Simulation summary

SiO2 [Imma], -0.8% biaxial strain in the (100) plane; r²SCAN; lowest zone-center optical phonon frequency (negative if imaginary) -80.53 1/cm
Zn2AsBr [R3m], +2.25% shear strain between [0001] and [1-100]; PET-OMat-S (machine-learned potential) (remark: doubtful: it relaxed to a cell whose proportions differ from the given one's by over 8%); lowest zone-center optical phonon frequency (negative if imaginary) 38.46 1/cm
Mg2SSe [Pmn21]; PBEsol; lowest zone-center optical phonon frequency (negative if imaginary) 60.10 1/cm; mean high-frequency relative permittivity 4.446; directionally averaged long-wavelength refractive index 2.108
InAl5Sb4As2 [Cm, No. 8]; PET-OMat-S (machine-learned potential); lowest zone-center optical phonon frequency (negative if imaginary) 41.10 1/cm
InGaYN3 [P3m1, No. 156]; r2SCAN+rVV10; lowest zone-center optical phonon frequency (negative if imaginary) 77.63 1/cm
PbLiSi [P63/mmc, No. 194]; r²SCAN; lowest zone-center optical phonon frequency (negative if imaginary) 48.37 1/cm
ZnCdTe2 [P3m1, No. 156]; PET-OMAD-S (machine-learned potential); lowest zone-center optical phonon frequency (negative if imaginary) 33.31 1/cm
ZrHf2SSe5 [P3m1, No. 156], (0001)-plane biaxial strain: +0.8%; MACE-MPA-0+D3(BJ) (machine-learned potential); lowest zone-center optical phonon frequency (negative if imaginary) 17.29 1/cm
NaHgP [P63mc]; r²SCAN; lowest zone-center optical phonon frequency (negative if imaginary) 21.01 1/cm
InB2AlP4 [Amm2, No. 38], uniaxial strain ε = +2% along [001]; r²SCAN; lowest zone-center optical phonon frequency (negative if imaginary) 64.58 1/cm
Si2GeSn [Pmm2, No. 25], (001)-plane biaxial strain: +1%; GFN1-xTB (tight binding); lowest zone-center optical phonon frequency (negative if imaginary) 59.75 1/cm
Ca2CdSb [Amm2]; LDA; lowest zone-center optical phonon frequency (negative if imaginary) 69.11 1/cm